According to r²SCAN, the (10-17) surface of Zr2Mn3Ni (R-3m) has an E_vac − EF of 3.61 eV. At the the study of adsorption in HSE06 (starting from r²SCAN+rVV10's structures) level, a (0001)-oriented surface of AlGeTe (R-3m, rhombohedral) shows an energy of adsorption of CO from the Heyd–Scuseria–Ernzerhof (HSE06) functional of 0.01 eV.